Computed values

| formula | symmetry | case | method | remark | result | experiment |
|---|---|---|---|---|---|---|
| Bi1 Ge1 Sb3 Te7 | P3m1 | uniaxial strain ∥ [1-100]: -2.4% | rev-vdW-DF2 | - | unit-cell edge length a 4.256 Å; c 23.91 Å; calculated density 6.721 g/cm3; average nearest-neighbor distance ⟨dNN⟩ 3.022 Å; shortest Sb–neighbor distance in the first coordination shell 3.005 Å; d_max from Sb to its first coordination shell 3.194 Å | - |
| S1 Se1 Zr1 | - | two-dimensional (2D) nanosheet | PBE | doubtful: it includes the strain energy of another functional's geometry | heat of formation -1.4 eV/atom | - |
| Cd1 Ni5 O8 | P1 | - | PBE+U | - | magnetic moment per atom 0.1 Bohr magnetons per atom | - |
| Al2 B3 N5 | C2 | - | PBE0 | - | theoretical bandgap energy 5.3 eV | - |
| La3 O6 Y1 | R-3 | - | PBE | - | unit-cell edge length a 10.17 Å; c 11.84 Å; calculated density 5.658 g/cm3; average nearest-neighbor distance ⟨dNN⟩ 2.320 Å; shortest O–neighbor distance in the first coordination shell 2.279 Å; d_max from O to its first coordination shell 2.536 Å | - |
| hexagonal ZnS | - | - | PBE | - | calculated density 4.017 g/cm3; average nearest-neighbor distance ⟨dNN⟩ 2.355 Å; unit-cell edge length a 3.842 Å; c 6.301 Å; average distance from the Zn site to its 4 nearest neighbors 2.356 Å | density = 4.084 g/cm³ (wurtzite 2H, X-ray density), a = 3.814, c = 6.258 Å (hexagonal) |
| HfNbO4 | P-4m2 | - | LDA | - | heat of formation -3.4 eV/atom | - |
| Cr2 Mo1 Pb6 | C222 | - | PBEsol | not the ground state; doubtful | average DOS within approximately ±0.2 eV of the Fermi level 0.653 states/eV per atom; spin polarization near the Fermi level 18.19 %; largest local magnetic moment (spin contribution) 3.519 μB | - |
| Ni1 Ru1 | P4/mmm | at the lattice parameters of RuIr | LDA | - | magnetic moment per atom 0.0 Bohr magnetons per atom | - |
| H1 V2 | I4₁/amd | (001) plane strained biaxially by -2% | MACE-MPA-0 (machine-learned potential) | - | mean atomic volume 10 Å^3/atom | - |
| Ag1 Cu3 Pt1 | R3m | - | PW91 | doubtful: it includes the strain energy of another functional's geometry | heat of formation 0.0 eV/atom | - |
| 4H-SiC | - | - | SCAN | doubtful: it includes the strain energy of another functional's geometry | total-energy difference E − E_P3m1 -0.90 meV atom⁻¹ | - |